We ran rev-vdW-DF2 on Sb 5-atom cluster on dimerized Si(100)-(2×1) carrying a single H on every dimer atom (most stable configuration found, no reaction with the surface) (remark: the same calculation in r2SCAN+rVV10 missed its lab check; rests on an intact structure that is metastable against reacting with the surface) and found that its per-atom dissociation energy of the supported cluster into isolated adatoms is 1.90 eV, its ΔE for detaching one adatom to infinite separation on the surface is 1.36 eV and its reaction energy for dissociation into adsorbed fragments of 3 and 2 atoms is 2.23 eV.
We ran GGA-PBEsol on the Ag_5 cluster on W(110) with a 1/2 ML (2×1) O overlayer in threefold hollows (most stable configuration found, no reaction with the surface) (remark: the same calculation in r2SCAN+rVV10 missed its lab check; a larger cell may hold a lower, longer shape) and found that its per-atom dissociation energy of the supported cluster into isolated adatoms is 0.01 eV, its ΔE for detaching one adatom to infinite separation on the surface is -0.05 eV, its energy per metal atom referenced to the bulk phase of the metal is 0.62 eV, its energy released per atom on forming the adsorbed cluster from free gas-phase atoms (positive if exothermic) is 2.47 eV and its reaction energy for dissociation into adsorbed fragments of 3 and 2 atoms is -0.67 eV.
We ran r2SCAN+rVV10 on cobalt cluster containing 2 atoms on alpha-cristobalite SiO2(101), single silanol density 4.9 per nm² (most stable configuration found, no reaction with the surface) (remark: this method missed its lab check) and found that its per-atom dissociation energy of the supported cluster into isolated adatoms is 0.87 eV, its ΔE for detaching one adatom to infinite separation on the surface is 1.75 eV and its energy released per atom on forming the adsorbed cluster from free gas-phase atoms (positive if exothermic) is 1.71 eV.
When a 2-atom Nb cluster on θ-TaN(0001), with a full layer of NH in the places of the next N (lowest form found, unreacted with the surface) is calculated with r2SCAN+rVV10 (remark: this method missed its lab check; rests on an intact structure that is metastable against reacting with the surface; the program warned about an electronic state; the slab's magnetism may be an artefact; an idealized termination), the per-atom dissociation energy of the supported cluster into isolated adatoms is -0.29 eV, the ΔE for detaching one adatom to infinite separation on the surface is -0.57 eV, the energy per metal atom referenced to the bulk phase of the metal is 1.92 eV and the energy released per atom on forming the adsorbed cluster from free gas-phase atoms (positive if exothermic) is 4.84 eV.
We ran rev-vdW-DF2 on a 3-atom Bi nanocluster on a single-layer 1T-PtSe2 nanosheet (most stable configuration found, no reaction with the surface) (remark: the same calculation in r2SCAN+rVV10 missed its lab check) and found that its per-atom dissociation energy of the supported cluster into isolated adatoms is 1.28 eV, its ΔE for detaching one adatom to infinite separation on the surface is 1.93 eV and its energy released per atom on forming the adsorbed cluster from free gas-phase atoms (positive if exothermic) is 2.14 eV.
We ran r2SCAN+rVV10 on a 4-atom Zn cluster on TiN(111) terminated by a complete NH layer at the positions of the next N layer (most stable configuration found, no reaction with the surface) (remark: this method missed its lab check; an idealized termination) and found that its per-atom dissociation energy of the supported cluster into isolated adatoms is 0.38 eV, its energy per metal atom referenced to the bulk phase of the metal is 1.09 eV and its energy released per atom on forming the adsorbed cluster from free gas-phase atoms (positive if exothermic) is 0.59 eV.
We ran GGA-PBEsol on a 5-atom Co cluster on hydroxylated monoclinic HfO2(-111), with 2.3 terminal OH and 2.3 bridging OH per nm² (most stable configuration found, no reaction with the surface) (remark: the same calculation in r2SCAN+rVV10 missed its lab check) and found that its per-atom dissociation energy of the supported cluster into isolated adatoms is 0.91 eV, its ΔE for detaching one adatom to infinite separation on the surface is 1.51 eV, its energy per metal atom referenced to the bulk phase of the metal is 2.04 eV and its energy released per atom on forming the adsorbed cluster from free gas-phase atoms (positive if exothermic) is 3.78 eV.
When Nb2 cluster adsorbed on clean GaN(10-10) (most stable configuration found, no reaction with the surface) is calculated with rev-vdW-DF2 (remark: the same calculation in r2SCAN+rVV10 missed its lab check; the intact adatom is only metastable; rests on an intact structure that is metastable against reacting with the surface), the per-atom dissociation energy of the supported cluster into isolated adatoms is -0.01 eV and the ΔE for detaching one adatom to infinite separation on the surface is -0.03 eV.